compound  symmetry  system  functional  remark  result
anatase TiO2  I41/amd  N on O's site, net spin 0 μB at charge +1 and 1 μB at charge 0, in a metastable form at charge +1  HSE  one charge is never the lowest (negative U); a lower electronic state was found; such barriers missed their lab check, and real ones can be far lower  classical barrier to electron trapping by the defect in charge state +1, from configuration-coordinate curves 0.98 eV; Marcus barrier for conduction-band electron capture by the +1 charge state 1.24 eV
hafnium(IV) oxide (HfO2)  Pca2_1  oxygen-site nitrogen, O site with 4 Hf ligands, mean bond length 2.18 Å, net spin moment 0 μB when the charge is +7 and 1 μB when it is +6  r²SCAN  it has rearranged away from the named sites; one charge is never the lowest (negative U); an unsure charge correction; one vibration describes it poorly; a lower structure may be missing; from an extrapolated curve; such barriers missed their lab check, and real ones can be far lower  classical barrier to electron trapping by the defect in charge state +7, from configuration-coordinate curves 0.00 eV
3C-carborundum  F-43m  silicon-site magnesium, total spin moment of 3 μB in the +1 charge state and 2 μB in the 0 charge state  HSE  from an extrapolated curve; such barriers missed their lab check, and real ones can be far lower  classical barrier to electron trapping by the defect in charge state +1, from configuration-coordinate curves 1.35 eV; hole capture barrier E_b (classical, CCD, initial charge state q = 0) 0.02 eV
beta-gallium sesquioxide  -  gallium-site potassium, gallium site having 4 oxygen neighbours, mean distance 1.84 Å, excess of spin-up over spin-down worth 4 μB at charge +2 and 3 μB at charge +1, charge +1 relaxed to a metastable form  DD-r2SCAN  the same atoms are lower as another defect; the spin is unsure; the host also self-traps holes; such barriers missed their lab check, and real ones can be far lower  hole capture barrier E_b (classical, CCD, initial charge state q = +1) 0.01 eV; nonradiative hole capture barrier in the Marcus approximation, charge state +1 before capture 0.01 eV